According to r2SCAN, MgNi₄Rh in F-43m, cubic has a V/N of 12.2 Å³/atom. According to r²SCAN+rVV10, K₂CuCl₃F in Amm2, orthorhombic has a V/N of 24.5 Å³/atom. At the r2SCAN level, Mg₆PdBi₂ in P-62m, hexagonal shows a V/N of 23.0 Å³/atom. According to r2SCAN, Tb₂Nb₃Ge₄ in Pnma, orthorhombic has a V/N of 18.9 Å³/atom. According to r2SCAN, ordered RhPdSb₀.₅As₀.₅ in P4mm, tetragonal has a V/N of 16.6 Å³/atom. According to r2SCAN, YRh₂Zn in P4/mmm, tetragonal has a V/N of 16.3 Å³/atom. According to r²SCAN+rVV10, Na₂UGeSe₄ in P2/m, monoclinic has a V/N of 25.0 Å³/atom. At the r²SCAN+rVV10 level, BaAg₂SiTe₃Se in Cm, monoclinic shows a V/N of 30.0 Å³/atom. At the r2SCAN level, Li₂Sr₃Si₂ in Pbcm, orthorhombic shows a V/N of 26.9 Å³/atom. At the r2SCAN level, CoU₂S₅ in C2/c, monoclinic shows a V/N of 19.7 Å³/atom. At the r2SCAN level, Ca₂Ni₂Ag in Immm, orthorhombic shows a V/N of 19.5 Å³/atom. At the r²SCAN+rVV10 level, AgCuSb₂Se₄ in C2, monoclinic shows a V/N of 24.5 Å³/atom. At the r2SCAN level, TlY(AsO₄)₂ in I-4m2, tetragonal shows a V/N of 13.1 Å³/atom. According to r2SCAN, PtSbSe in Pmn21 has a V/N of 22.6 Å³/atom. At the r2SCAN level, Sr₄Ag₃Zn in Pmm2, orthorhombic shows a V/N of 31.6 Å³/atom. At the r2SCAN level, KTiS₂ in R-3m, rhombohedral shows a V/N of 21.0 Å³/atom.